DFT results

## F_i in low-density a-InGaZnO₄ (ρ = 5.24 g/cm³), site occupied as fluoride at defect charge -1, F shared by two Zn cations 1.96 and 1.98 Å away, electron chemical potential at the CBM, ½F₂ reference state
DD-PBE0 results
remark: a learned potential made the glass; not checked against measurements; one site in one model
defect formation energy E^f[X^q] for q = -1: -4.14 eV

## Br* + HI* → I* + HBr* on W(110)
optB88-vdW//rev-vdW-DF2 results
remark: not checked against measurements
energy change of the surface reaction, each species adsorbed on its own: 0.07 eV

## geminally hydroxylated α-quartz SiO₂(0001) (9.7 silanols per nm²) after 0.7 OH per nm² have been replaced with F, reaction OH(surface) + 1/2 F2(g) → F(surface) + 1/2 O2(g) + 1/2 H2(g), simulation cell with a 1.44 nm² cross-section parallel to the surface
HSE06//r2SCAN+rVV10 results
remark: not checked against measurements
mean ΔE_rxn from zero up to this coverage: -0.42 eV

## gas-phase dissociative electron attachment e⁻ + Ti(OMe)4(OH2) → Ti(OMe)3(OH2)⁻ (as loosely held pieces) + OCH3
r2SCAN-D4//ωB97X-D3(BJ) results
remark: not checked against measurements; a ground state's spin is unsure
thermochemical reaction threshold ΔE(0 K): 4.00 eV

## interstitial molecular O₂ in amorphous gallium zinc oxide (Ga:Zn = 5:1), charge q = 0, triplet-state O₂, no bonds from either O to metal cations
r²SCAN results
remark: a learned potential made the glass
bond distance R_O–O: 1.203 Å
highest harmonic frequency from a partial Hessian of the defect atoms only: 1589 cm^-1
average Bader effective charge of the O in question: -0.05 e

## HCl on GaAs(110) with every top Ga capped by one OH and every top As capped by one H, coverage 0.74 per nm², reacted: split into Cl (on Ga) and OH2 (with OH from the surface, unbound), 1 Cl-H bond opened
r2SCAN+rVV10 results
remark: the surface is metastable, as it has a lower form
net Bader charge on the adsorbate's original atoms: -0.07 e
vacuum level shift upon adsorption: 0.02 eV

## polar orthorhombic HfO₂ (space group Pca2₁), (011) growth plane, 0% biaxial strain
LDA results
remark: not checked against measurements
mean strain-clamped static permittivity, electronic plus ionic: 21.1
static dielectric constant perpendicular to the film plane at constant strain: 22.1
mean high-frequency relative permittivity: 5.16
ε11^S (static, a = long axis): 19.0
b-axis static k value at fixed strain: 23.5
κ along the polar axis c (static, fixed strain): 20.8

## triclinic hafnium zirconate [P-1, #2], germanium replacing zirconium (Ge_Zr), alloy with ordered site occupancies
r²SCAN results
no. of unpaired electrons for defect charge +2: 0.0
no. of unpaired electrons for defect charge +1: 1
no. of unpaired electrons for defect charge 0: 0.0
no. of unpaired electrons for defect charge -2: 0.0

## hcp Ru (10-11)[1-210] symmetrical tilt grain boundary containing Ta, Ru-site substitution, solute areal density 2.53 nm⁻²
r2SCAN + Landauer transport results
remark: this method missed its lab check on pure metals' clean boundaries; may not be converged
ΔγGB (specific resistance change from the clean GB): 0.122 fΩ m²
areal resistance: 0.406 fΩ m²
average reflection probability R: 39.8 %
area-normalized Landauer conductance: 0.9791 ×10¹⁵ S/m²

## amorphous mixed oxide of indium, gallium and zinc in the atomic proportions 1:3:6, O atom (bonded to 1 In, 1 Ga and 2 Zn; 3.47 Å from the defect) at an O vacancy (charge 0; the missing O was bonded to 2 In, 1 Ga and 1 Zn; nearest metals Zn at 1.8 Å, In at 1.8 Å, Ga at 2.3 Å, In at 2.6 Å and Zn at 3.3 Å)
HSE06 on r2SCAN geometries results
remark: such values missed their lab check; a learned potential made the glass; it may ionize in a larger cell
electric quadrupole coupling constant C_Q of the O-17 nucleus: -2.49 MHz

## rhombohedral YOF [R-3m], B on F's site
DD-RSH-CAM results
maximum stable charge state, q_max: 4 e

## w-ZnO:Mg with Mg at 66.7% of cation sites, uniform switching path through layered-hexagonal, (0001) film, ε_biax = -3%, one quasirandom Mg₃₂Zn₁₆O₄₈ cell
r2SCAN+rVV10 results
spontaneous polarisation along c, taken as half the switched charge: 92.3 μC/cm2
mean anion displacement relative to the cations: 1.343 Å
Z* of an anion averaged over its travel: -1.95 e